DFT results

Q: What does PET-OMat-S (machine-learned potential) give for orthorhombic Ru3Cu2NiAl6 (space group Cmmm, orthorhombic)?
A: The bulk modulus is 159 GPa.

Experiment gives InSb (zincblende, F-43m) a bulk modulus of 47 GPa.
Task: estimate the PET-OMat-S (machine-learned potential) result for rock-salt InSb (space group Fm-3m).
Answer: bulk modulus 44 GPa

Q: What does DFT-LDA give for SiGe7 (space group P-43m)?
A: The bulk modulus is 76 GPa.

Q: What does PET-OMAD-S (machine-learned potential) give for hexagonal ordered Hg0.5Cd0.5S (space group P63mc, hexagonal)?
A: The bulk modulus is 60 GPa.

Q: What does DFT-LDA give for rhombohedral ReSTe (space group R3m, rhombohedral)?
A: The bulk modulus is 65 GPa.

Task: estimate the PET-OMAD-S (machine-learned potential) result for trigonal Ga3PNSb (space group P3m1, trigonal).
Answer: bulk modulus 76 GPa

Q: What does PET-OMat-S (machine-learned potential) give for orthorhombic GaAlAsSb (space group Pmm2, orthorhombic)?
A: The bulk modulus is 53 GPa.

Q: What does PET-OMat-S (machine-learned potential) give for Tl2Te5 (space group I4/m)?
A: The bulk modulus is 18 GPa.

Task: estimate the EAM (force field) result for orthorhombic Co2FeAl (space group Cmmm, orthorhombic) (Cmmm-type order, 67% pairs of dissimilar atoms).
Answer: bulk modulus 148 GPa

Q: What does PET-MAD-S 1.6 (machine-learned potential) give for rhombohedral Ta2NbW2C5 (space group R-3m, rhombohedral)?
A: The bulk modulus is 279 GPa.

Q: What does PET-OMAD-S (machine-learned potential) give for Ta3Al5 (space group Pmmm)?
A: The bulk modulus is 143 GPa.

As measured, HfN (Fm-3m) has a bulk modulus of 260 GPa.
Task: estimate the GGA-PBEsol result for B1 HfN.
Answer: bulk modulus 292 GPa

When PbSe (Fm-3m) is measured, the bulk modulus is 50 GPa.
Task: estimate the GGA-PBEsol result for rock-salt PbSe (space group Fm-3m, cubic).
Answer: bulk modulus 54 GPa

Task: estimate the MACE-MPA-0 (machine-learned potential) result for tetragonal Rb5Sr2As3 (space group I4/mmm, tetragonal).
Answer: bulk modulus 17 GPa

Task: estimate the r²SCAN result for rock-salt ScAs (space group Fm-3m).
Answer: bulk modulus 92 GPa

Q: What does GGA-PBE give for tetragonal PbSn4Se5 (space group I4/mmm, tetragonal)?
A: The bulk modulus is 48 GPa.

Q: What does PET-MAD-S 1.6 (machine-learned potential) give for anti-CdI2-type CTa2?
A: The bulk modulus is 247 GPa.

Q: What does PET-OMat-S (machine-learned potential) give for hexagonal Th5Sn3 (space group P63/mcm, hexagonal)?
A: The bulk modulus is 69 GPa.

Task: estimate the EAM (force field) result for monoclinic Ti2PtAl5 (space group P2, monoclinic).
Answer: bulk modulus 102 GPa

Task: estimate the PET-MAD-S 1.6 (machine-learned potential) result for orthorhombic ordered Zr0.25Ti0.75Si (space group Pmmm, orthorhombic).
Answer: bulk modulus 123 GPa

Q: What does MACE-MPA-0 (machine-learned potential) give for trigonal ordered CGe2.5Si2.5 (space group P3m1, trigonal)?
A: The bulk modulus is 86 GPa.

Experiment gives ZnTe (F-43m) a bulk modulus of 50 GPa.
Q: What does PET-OMat-S (machine-learned potential) give for B1 ZnTe?
A: The bulk modulus is 57 GPa.

Task: estimate the MACE-MPA-0 (machine-learned potential) result for monoclinic In3GaAl2N6 (space group Cm, monoclinic).
Answer: bulk modulus 134 GPa

Q: What does PET-OMat-S (machine-learned potential) give for orthorhombic CoPt2NiAl4 (space group Amm2, orthorhombic)?
A: The bulk modulus is 165 GPa.